Formula; Symmetry; System; Functional; Remark; Result
hexagonal SiC; #186; tellurium occupying the silicon site at a single Shockley fault with (3,1) stacking on the (0001) plane, 4H stacking, Zhdanov numbers ordered toward the Si-polar face, net charge 0, vs. its bulk k site; HSE06 on r2SCAN geometries (VASP); "not checked against measurements; a lower structure may be missing"; "relative defect energy ΔE at a cubic (k) site 0.9 Å from the fault mid-plane towards the anion-polar face -0.189 eV; E_seg (hexagonal stacking, 1.6 Å from the fault midplane toward the cation face) -0.093 eV"
second transition state in the aqueous cleavage of the Si-Si bond of SiH(NH2)2-SiH3 (a cluster model of silicon-rich nitride) by OH⁻; -; "3 further explicit waters, etchant at 1 mol/L, associative path; at this point: Si-Si breaks"; B3LYP-D4/C-PCM; -; "internuclear distance of the scissile Si–Si bond to the leaving group 3.112 Å; absolute value of the imaginary frequency 120 cm⁻¹"
gaseous Cu(hfac)2(NH3); -; hfac: hexafluoroacetylacetonato; PBE0-D3(BJ); -; "dipole moment μ 5.10 D; energy of the highest occupied molecular orbital -7.51 eV; computed energy difference between the LUMO and the HOMO 4.50 eV; ZPVE 456.7 kJ/mol; S⦵(298 K) 787 J/(mol K); harmonic frequency of the mode with the highest IR intensity 1240 cm⁻¹"
amorphous InGaZnO_x (In/Ga/Zn molar ratio 2/3/1); -; "O atom (bonded to 1 In, 1 Ga and 2 Zn; 2.56 Å from the defect) at an O vacancy (charge 0; the missing O was bonded to 1 In and 2 Ga; nearest metals Ga at 1.4 Å, Ga at 1.7 Å, In at 2.3 Å, Ga at 3.5 Å and Zn at 3.6 Å)"; LAK on r2SCAN geometries; "such values missed their lab check; a learned potential made the glass"; electric quadrupole coupling constant C_Q of the O-17 nucleus 3.13 MHz
wurtzite GaN; #186; Ni interstitial, charge +1, spin 1/2, about Cs symmetry, nucleus: N with 1 Ni at 1.92 Å and 4 Ga at 1.93 to 2.10 Å, 1.92 Å from the atom with the most spin; HSE06; -; "¹⁴N principal hyperfine coupling constant (smallest in magnitude) -0.64 MHz; intermediate-magnitude principal value of the ¹⁴N hyperfine tensor 0.82 MHz; largest-magnitude principal component of the nitrogen-14 hyperfine interaction 9.99 MHz; core spin-polarisation contribution to the ¹⁴N Fermi contact term -3.38 MHz"
(10-10) surface of AlN with one NH2 group bonded to each outermost aluminum and one hydrogen atom to each outermost nitrogen; -; band of the antisymmetric N-H stretch of weakly hydrogen-bonded NH2 bonded to Al (6 modes per cell), cell covering 0.9 square nanometres; r2SCAN+rVV10; -; "ν̃_harm of the band's lowest-wavenumber component 3553 cm⁻¹; harmonic wavenumber of the highest mode in the band 3557 cm⁻¹"
S solutes at the asymmetric Σ75 52.2° (3 -4 0)/(2 -11 10) interface in fcc Rh; -; lowest-energy structure located, 3.69 solutes per nm²; r²SCAN; -; "min. S-Rh interatomic distance, d_min 2.20 Å; Bader charge averaged over the sulfur impurity atoms -0.32 e; mean Voronoi cell volume of solute S 12.9 Å^3"
pristine Ag(111); -; ordered monolayer of the thiol C6H5F9S (R-SH → RS* + ½ H2, R = 1H,1H,2H,2H-perfluorohexyl), surface density 2.78 molecules per nm², 1 in each cell; BEEF-vdW on rev-vdW-DF2 geometries; "not checked against measurements; without the metal adatoms that real thiolates bind"; monolayer formation energy per molecule from the uncoated substrate and the vapor (negative values favorable) -0.84 eV